Calculated properties

- rhombohedral Al2O3 (01-12) deposited on orthorhombic InPO4 (010): r2SCAN+rVV10 interfacial work of separation 0.776 J m⁻², shortest interatomic distance across the interface 1.85 Å, interface dipole barrier 0.240 eV
- C2/m NbSb2(001) on P63mc AlN(10-10), fit 2: r2SCAN+rVV10 (remark: this method failed a lab check: work of separation) interfacial work of separation 2.68 J m⁻²
- Nb6Ga3N2 (space group P63/mcm), partner: Zn(0001): r2SCAN+rVV10 interfacial adhesion work W_adh with Zn(0001) at the r²SCAN+rVV10 level 1.99 J m⁻², adhesion-to-cohesion ratio for contact with zinc (0001) at the r²SCAN-rVV10 level 1.67, interface energy with Zn(0001) (r2SCAN+rVV10) 1.06 J m⁻²
- cubic Ca3BiN (110)/cubic CaF2 (110) junction: r2SCAN+rVV10 with HSE06 band edges hole barrier from the film into the substrate 7.77 eV, electron barrier from the substrate into the film -1.02 eV
- bct In (110) deposited on trigonal Rb2PtC2 (10-10): r2SCAN+rVV10 (remark: this method failed a lab check: work of separation) interfacial work of separation 0.513 J m⁻²
- Lu2AgGa3 (space group No. 156): r2SCAN ΔE_f -0.57 eV atom⁻¹
- MgS0.0625Te0.9375/MgSe0.25Te0.75 on CdTe(001): HSE06+SOC electron barrier from the first layer into the second layer -0.156 eV, hole barrier from the first layer into the second layer 0.0315 eV, calculated energy gap of the first layer 2.81 eV, calculated energy gap of the second layer 2.69 eV
- Fm-3m NaF(100) on Pca21 HfO2(100): r2SCAN+rVV10 interfacial work of separation 0.853 J m⁻², shortest interatomic distance across the interface 2.13 Å, interface dipole barrier -2.63 eV
- face-centered cubic Pt (111) deposited on B2 NdHg (111): r2SCAN+rVV10 interfacial work of separation 3.77 J m⁻², shortest interatomic distance across the interface 2.77 Å, interfacial contact potential 3.13 eV
- cubic Li2Te (110)/monoclinic Ga2O3 (100) junction: r2SCAN+rVV10 with HSE06 band edges hole barrier from the film into the substrate 3.49 eV, electron barrier from the substrate into the film 2.24 eV
- cubic SrS (100)/rhombohedral Sb2Te3 (0001) junction: r2SCAN+rVV10 with HSE06 band edges hole barrier from the film into the substrate -0.834 eV, electron barrier from the substrate into the film 2.37 eV
- cubic GaSb (110)/rhombohedral RbTmS2 (10-14) junction: r2SCAN+rVV10 with HSE06 band edges (remark: 4f levels left out) hole barrier from the film into the substrate 1.87 eV, electron barrier from the substrate into the film -0.697 eV
- trigonal MgBr2 (0001) deposited on cubic GaN (110), coincidence cell 3: r2SCAN+rVV10 interfacial work of separation 0.287 J m⁻², shortest interatomic distance across the interface 3.17 Å, interface dipole barrier -0.417 eV
- cubic KMgF3 (100)/tetragonal SrO2 (001) junction: r2SCAN+rVV10 with HSE06 band edges hole barrier from the film into the substrate -3.06 eV, electron barrier from the substrate into the film 2.04 eV
- orthorhombic SrZrO3 (001) deposited on orthorhombic perovskite KNbO3 (010), coincidence cell 3: r2SCAN+rVV10 interfacial work of separation 2.82 J m⁻², shortest interatomic distance across the interface 2.01 Å, interface dipole barrier -0.0343 eV
- hexagonal HfB2 (0001)/hexagonal AlN (0001)A stack: r2SCAN+rVV10 with HSE06 band edges (remark: this method failed a lab check: a barrier's change between two metals on one substrate) electron barrier height 2.70 eV, hole barrier height 2.95 eV
- cubic BaF2 (111)/trigonal CaMg2As2 (0001) junction, coincidence cell 2: r2SCAN+rVV10 with HSE06 band edges hole barrier from the film into the substrate -6.27 eV, electron barrier from the substrate into the film 0.719 eV
- In0.375Al0.625P0.9375Sb0.0625/ZnSe0.375Te0.625 interface, coherently strained to (110)-oriented In0.3125Ga0.6875As: HSE06+SOC hole barrier from the first layer into the second layer -0.256 eV, calculated energy gap of the first layer 1.83 eV, calculated energy gap of the second layer 1.84 eV
- face-centered cubic Ag (110)/orthorhombic BaMgF4 (010) stack, coincidence cell 2: r2SCAN+rVV10 with HSE06 band edges (remark: this method failed a lab check: a barrier's change between two metals on one substrate) electron barrier height 2.88 eV, hole barrier height 6.58 eV
- ErPt6Ga(1 1 2) surface (space group No. 123): r2SCAN work function φ 4.79 eV
- tetragonal FePd (100)/rhombohedral LaAlO3 (10-14) stack: r2SCAN+rVV10 with HSE06 band edges (remark: this method failed a lab check: a barrier's change between two metals on one substrate) electron barrier height 1.51 eV, hole barrier height 3.74 eV
- cubic GaAs (110)/cubic La2Hf2O7 (110) junction: r2SCAN+rVV10 with HSE06 band edges hole barrier from the film into the substrate 3.38 eV, electron barrier from the substrate into the film -1.22 eV
- ZnIn2SnN4(2 3 0) surface (space group No. 31): r2SCAN surface energy σ 1.47 J m⁻²
- rhombohedral RbLuO2 (0001) deposited on rhombohedral KLuS2 (0001): r2SCAN+rVV10 interfacial work of separation 1.16 J m⁻², shortest interatomic distance across the interface 2.54 Å, interface dipole barrier -0.504 eV